The La_Zn defect in ordered Mg₀.₅Zn₀.₅Se (P4̄m2) (ordered phase of the alloy) was studied in DD-RSH-CAM (remark: this charge state isn't settled), where its d_min(La–Se), q = +1 equals 2.83 Å, its La displacement from the ideal lattice site, charge state +1 equals 0.02 Å, its d_min(La–Se), q = -1 equals 2.84 Å and its La displacement from the ideal lattice site, charge state -1 equals 0.22 Å.